First-principles data

| Formula | Symmetry | Method | Shear modulus [GPa] | Young's modulus [GPa] |
|---|---|---|---|---|
| manganese ruthenium silicide (Mn₂RuSi) | F4̄3m, no. 216 | r²SCAN | 58 | 155 |